Simulation summary

crystal; symmetry; system; functional; E_f [eV]
Bi2Sb2SeTe5; C2/m, No. 12; V_Bi⁰, 30-atom host supercell, chemical potentials taken from the elemental phases; rVV10; 2.43